DFT results

Calculations on Ni5Ta (space group P2/m, No. 10) with PBEsol yield a cell volume per atom of 11.4 Å³ per atom. With r2SCAN+D3(BJ)-ATM+SOC, we obtain for the (10-10) surface of Sc3Ir2In3 (space group P-62m) (19.2 Å film) (remark: doubtful) a N(E) within ~0.2 eV of E_F of 0.551 states/eV per atom. Calculations on N_O in TiCaO3 (space group R-3, No. 148) (1 of 24 replaced) with HSE06 yield a calculated largest E_g near the Fermi energy of 2.363 eV, a calculated HOMO-LUMO energy gap ΔE_HL of 2.363 eV, a cell spin magnetic moment of 1 Bohr magnetons and a max. atomic spin moment m_s of 0.680 Bohr magnetons. When undoped TiCaO3 (Pnma) is measured, the band gap is 3.6 eV (approximate). Calculations on Co10Rh3Ir3 (space group C2, No. 5) with SOGGA yield a N(E) within ~0.4 eV of E_F of 1.503 states/eV per atom, a spin polarization near E_F of -22.90 % and a max. atomic spin moment m_s of 1.669 Bohr magnetons. Calculations on L12 Ru3Nb with WC yield a N(E) within ~0.4 eV of E_F of 1.091 states/eV per atom. With r²SCAN, we obtain for BaCoP2O7 (space group P-1) a max. atomic spin moment m_s of 2.623 Bohr magnetons. Calculations on Ru3WNi2Cu2Al8 (space group Fmmm) with HISS+SOC yield a calculated band gap of 0.00 eV. Calculations on Hg2Cd2SSe3 (space group Amm2, No. 38) with r²SCAN yield a ρ of 6.543 g/cm^3, a ⟨d_NN⟩ of 2.615 Å, an a-axis lattice constant of 4.321 Å, a b lattice parameter of 8.644 Å, a unit-cell parameter c of 12.16 Å and a mean separation ⟨d⟩ between cadmium and its 4 closest neighbors of 2.631 Å. With r2SCAN+SOC, we obtain for the AlAgZr(110) surface (space group Cmcm, No. 63) (film thickness 9.1 Å) a surface energy σ of 1.76 J/m^2. Calculations on the (11-20) surface of Ca3SeC3 (space group P-6m2) (6.1 Å film) with r2SCAN+D3(BJ)-ATM yield an electron affinity (EA) of 2.68 eV. Calculations on LiCs2Sb (space group Cmcm, No. 63) with PET-OMat-S (machine-learned potential) (remark: without LO-TO splitting) yield a highest phonon wavenumber at q = 0 (without LO–TO splitting) of 420 cm-1. Calculations on the Sn3GeO8(010) surface (space group Immm, No. 71) (film thickness 9.9 Å) with HSE06 yield a surface energy σ of 1.23 J/m^2. With PBEsol, we obtain for a neutral In vacancy (site 3 of 5) in In5GaP5As (space group P3m1) (48-atom cell, from the pure elements) (remark: doubtful) an E_form of 3.55 eV. With r²SCAN, we obtain for a (10-10) film of TiPdIn (about 8 Å thick, with Zn for the outermost In) a N(E) within ~0.2 eV of E_F of 1.129 states/eV per atom. Calculations on TiNbS2Se2 (space group C2/m, No. 12) with LDA yield a N(E) within ~0.4 eV of E_F of 0.446 states/eV per atom. Calculations on Pt_Pd in Sn2CuPdLa (space group Cmme, No. 67) (1 of 6 replaced) with PBEsol yield a substitutional energy of -0.21 eV. Calculations on GaCd2AgO4 (space group I-42m, No. 121) with r²SCAN yield a cell volume per atom of 14.8 Å³ per atom. Calculations on neutral Al_P (site 3 of 8) in Al7GaP8 (space group P3m1, No. 156) (48-atom host supercell, chemical potentials taken from the elemental phases) with PBEsol (remark: doubtful) yield an E_form of 4.29 eV. With r²SCAN, we obtain for Sc4PdNi2Cu (space group R-3m) an a-axis lattice constant of 4.536 Å and a unit-cell parameter c of 22.25 Å. With PET-OMAD-S (machine-learned potential), we obtain for the AgRb2PS4(001) surface (space group P-1, No. 2) (film thickness 10.1 Å) a surface energy σ of 0.14 J/m^2. Calculations on the IrNaRb2Cl6(11-20) surface (space group P-3m1, No. 164) (film thickness 14.0 Å) with HSE06 yield a ⟨d_NN⟩ of 2.581 Å, a z_max − z_min of the slab's atomic positions of 13.77 Å and a minimum atomic pair distance r_min of 2.347 Å. With HSE06, we obtain for a neutral Ag interstitial in Ag7Sn (space group Fm-3m) (32-atom cell, Sn-rich) (remark: doubtful: it includes the strain energy of another functional's geometry) an E_form of 3.31 eV. With PBEsol, we obtain for As_N (next to 2 Ga and 4 Sc) in GaInSc2N4 (space group Pmmm, No. 47) (1 of 16 replaced) a substitutional energy of 4.20 eV. With rVV10, we obtain for NbSn3TiS10 (space group P3m1, No. 156) a N(E) within ~0.4 eV of E_F of 0.265 states/eV per atom. Calculations on Mn4CoTe6 (space group R-3) with HSE06 (remark: doubtful: the reference from which the result counts may be unsound) yield an enthalpy of mixing ΔH_mix from the R-3 end members Co5Te6 and Mn5Te6 of -37.29 meV per atom. With r2SCAN-L, we obtain for SrTiSb2 (space group R-3m) (remark: doubtful: it includes the strain energy of another functional's geometry) a ΔH_f of -0.76 eV per atom. Calculations on Ti_Nb in Mo2W3NbC3 (space group P3m1, No. 156) (1 of 4 replaced) with LDA yield a N(E) within ~0.4 eV of E_F of 0.435 states/eV per atom. Calculations on Sc_Hf in HfGeO4 (space group P4/nbm, No. 125) (1 of 8 replaced) with r²SCAN yield a cell spin magnetic moment of 1 Bohr magnetons and a max. atomic spin moment m_s of 0.043 Bohr magnetons. Calculations on Cd_Zn (8-fold site) in AlZn3Ag4Ca2 (space group C222, No. 21) (1 of 9 replaced) with HSE06 yield a substitutional energy of 0.06 eV. Calculations on S substituting for Br in Zr2BrCl5 (space group Amm2) (1 in 4) with HSE06+D3(BJ) (remark: doubtful: a missing or small moment may come from starting with too little spin, or none) yield a calculated HOMO-LUMO energy gap ΔE_HL of 0.000 eV. Calculations on TaS2 (space group R-3m, No. 166) with TM yield a N(E) within ~0.4 eV of E_F of 0.467 states/eV per atom. With PBEsol, we obtain for the Fe4YGe2(100) surface (space group P42/mnm, No. 136) (film thickness 10.7 Å) a surface energy σ of 2.02 J/m^2.